Computed values

| formula | space group | system | method | volume [Å³/atom] |
|---|---|---|---|---|
| Nb3W3C5 | Cm, #8 | (001) in-plane biaxial strain of +0.8% | r²SCAN | 11.8 |